First-principles data

Calculations on an I atom (in HISi; bonded to Si, and to Ir of the surface) of reacted SiH2I2 (split into HISi (on Ir and O), OH (with O from the slab, with no bond to the surface) and I (on Ir)) on Ir(111) with a quarter monolayer of O adsorbed at fcc hollows in a (2×2) pattern (at a coverage of 0.98/nm²) with r²SCAN+rVV10 (remark: other products may be lower) yield an internuclear distance of the iodine-silicon bond of 2.65 Å, a r(I_ads–Ir_surf) of 2.70 Å and a vertical offset Δz from the highest non-H atom of the pre-adsorption surface of 1.5 Å.
With r²SCAN+rVV10, we obtain for an I atom (bonded to Si) of intact adsorbed SiI4 on a-Al2O3 (7.2 OH/nm²) (at a coverage of 0.90/nm²) (remark: one small patch, and a learned potential made the glass; the surface is metastable, as it has a lower form; at best metastable, as a reacted form is lower) an internuclear distance of the iodine-silicon bond of 2.58 Å and a vertical offset Δz from the highest non-H atom of the pre-adsorption surface of 3.6 Å.
With r²SCAN+rVV10, we obtain for an I atom (bonded to Si, and to Si of the surface) of intact adsorbed SiH2I2 on pristine p(2×2)-reconstructed Si(100) with buckled dimers (at a coverage of 0.85/nm²) (remark: at best metastable, as a reacted form is lower) an internuclear distance of the iodine-silicon bond of 2.51 Å, a r(I_ads–Si_surf) of 2.82 Å and a vertical offset Δz from the highest non-H atom of the pre-adsorption surface of 1.9 Å.
Calculations on an I atom (bonded to Si of the surface; accepting an H bond from N) of reacted HfI4 (split into HfI3 (on N) and I (on Si)) on amorphous Si3N4 surface with 4.3 NH2 and 4.3 NH groups per nm² (at a coverage of 0.86/nm²) with r²SCAN+rVV10 (remark: one small patch, and a learned potential made the glass; the surface is metastable, as it has a lower form; other products may be lower) yield a r(I_ads–Si_surf) of 2.46 Å, a H···acceptor distance of the hydrogen bond accepted from N of 2.84 Å and a vertical offset Δz from the highest non-H atom of the pre-adsorption surface of 0.8 Å.
Calculations on an I atom (bonded to Si; one of 2 alike) of intact adsorbed SiI4 on pristine RuAl (110) facet (at a coverage of 1.00/nm²) with r²SCAN+rVV10 (remark: at best metastable, as a reacted form is lower) yield an internuclear distance of the iodine-silicon bond of 2.53 Å and a vertical offset Δz from the highest non-H atom of the pre-adsorption surface of 4.2 Å.
With r²SCAN+rVV10, we obtain for an I atom (bonded to Si, and to In of the surface) of intact adsorbed SiH2I2 on bare amorphous InGaZnO4 (coverage 0.86 per nm²) (remark: one small patch, and a learned potential made the glass; at best metastable, as a reacted form is lower) an internuclear distance of the iodine-silicon bond of 2.55 Å, a r(I_ads–In_surf) of 3.16 Å and a vertical offset Δz from the highest non-H atom of the pre-adsorption surface of 0.9 Å.
Calculations on an I atom (bonded to Si and Ni of the surface; one of 2 alike) of reacted SiI4 (split into I2Si (on Ni and Si) and 2 × I (on Ni and Si)) on NiSi(010) (clean surface, Pnma indexing, b = shortest axis) (at a coverage of 0.89/nm²) with r²SCAN+rVV10 (remark: the thin slab distorts; the surface is metastable, as it has a lower form; other products may be lower) yield a r(I_ads–Si_surf) of 2.63 Å, a r(I_ads–Ni_surf) of 2.81 Å and a vertical offset Δz from the highest non-H atom of the pre-adsorption surface of 2.1 Å.